First-principles data

TiSi<sub>3</sub>O<sub>8</sub> (#81), fixed GeSi<sub>3</sub>O<sub>8</sub> cell by HSE06 -> calculated band gap E<sub>g</sub> 6.57 eV